Calculated properties

Within r²SCAN+rVV10, pseudomorphic W on clean Ti-terminated TiN(111) is found to have a lower principal misfit strain (positive if stretched) (against its own bcc (110)) of -5.5 %, a higher principal misfit strain (positive if stretched) (against its own bcc (110)) of 15.7 % and a biaxial misfit strain (positive if stretched) (against fcc (111) at the same volume per atom) of 6.0 %.
Within r²SCAN+rVV10, Ta lattice-matched in-plane to an Ru(0001) substrate is found to have a lower principal misfit strain (positive if stretched) (against its own bcc (110)) of -18.1 %, a higher principal misfit strain (positive if stretched) (against its own bcc (110)) of 0.3 % and a biaxial misfit strain (positive if stretched) (against fcc (111) at the same volume per atom) of -8.1 %.
Nb lattice-matched in-plane to an Ag(111) substrate was studied in r²SCAN+rVV10, where its lower principal misfit strain (positive if stretched) (against its own bcc (110)) equals -12.5 %, its higher principal misfit strain (positive if stretched) (against its own bcc (110)) equals 7.2 % and its biaxial misfit strain (positive if stretched) (against fcc (111) at the same volume per atom) equals -1.8 %.
Within r²SCAN+rVV10, W lattice-matched in-plane to an Mg(0001) substrate is found to have a lower principal misfit strain (positive if stretched) (against its own bcc (110)) of 0.5 %, a higher principal misfit strain (positive if stretched) (against its own bcc (110)) of 23.1 % and a biaxial misfit strain (positive if stretched) (against fcc (111) at the same volume per atom) of 12.8 %.
Within r²SCAN+rVV10, Zn lattice-matched in-plane to an V(110) substrate is found to have a lower principal misfit strain (positive if stretched) (against its own hcp (0001)) of -6.4 %, a higher principal misfit strain (positive if stretched) (against its own hcp (0001)) of 14.7 % and a biaxial misfit strain (positive if stretched) (against bcc (110) at the same volume per atom) of -2.5 %.
Within r²SCAN+rVV10, pseudomorphic Cu on W(110) is found to have a lower principal misfit strain (positive if stretched) (against its own fcc (111)) of 2.5 %, a higher principal misfit strain (positive if stretched) (against its own fcc (111)) of 25.6 % and a biaxial misfit strain (positive if stretched) (against bcc (110) at the same volume per atom) of 11.9 %.
Al lattice-matched in-plane to an Mo(110) substrate was studied in r²SCAN+rVV10, where its lower principal misfit strain (positive if stretched) (against its own fcc (111)) equals -9.0 %, its higher principal misfit strain (positive if stretched) (against its own fcc (111)) equals 11.4 % and its biaxial misfit strain (positive if stretched) (against bcc (110) at the same volume per atom) equals -0.7 %.
Fe lattice-matched in-plane to an Ir(111) substrate was studied in r²SCAN+rVV10, where its lower principal misfit strain (positive if stretched) (against its own bcc (110)) equals -5.0 %, its higher principal misfit strain (positive if stretched) (against its own bcc (110)) equals 16.3 % and its biaxial misfit strain (positive if stretched) (against fcc (111) at the same volume per atom) equals 6.6 %.
Within r²SCAN+rVV10, Ti lattice-matched in-plane to an Nb(110) substrate is found to have a lower principal misfit strain (positive if stretched) (against its own hcp (0001)) of -8.2 %, a higher principal misfit strain (positive if stretched) (against its own hcp (0001)) of 12.5 % and a biaxial misfit strain (positive if stretched) (against bcc (110) at the same volume per atom) of 1.3 %.
Nb lattice-matched in-plane to an Zr(0001) substrate was studied in r²SCAN+rVV10, where its lower principal misfit strain (positive if stretched) (against its own bcc (110)) equals -1.8 %, its higher principal misfit strain (positive if stretched) (against its own bcc (110)) equals 20.2 % and its biaxial misfit strain (positive if stretched) (against fcc (111) at the same volume per atom) equals 10.2 %.
Within r²SCAN+rVV10, pseudomorphic V on clean Ta-terminated θ-TaN(0001) is found to have a lower principal misfit strain (positive if stretched) (against its own bcc (110)) of -1.5 %, a higher principal misfit strain (positive if stretched) (against its own bcc (110)) of 20.6 % and a biaxial misfit strain (positive if stretched) (against fcc (111) at the same volume per atom) of 10.5 %.
Within r²SCAN+rVV10, pseudomorphic Ir on Nb(110) is found to have a lower principal misfit strain (positive if stretched) (against its own fcc (111)) of -0.8 %, a higher principal misfit strain (positive if stretched) (against its own fcc (111)) of 21.5 % and a biaxial misfit strain (positive if stretched) (against bcc (110) at the same volume per atom) of 8.2 %.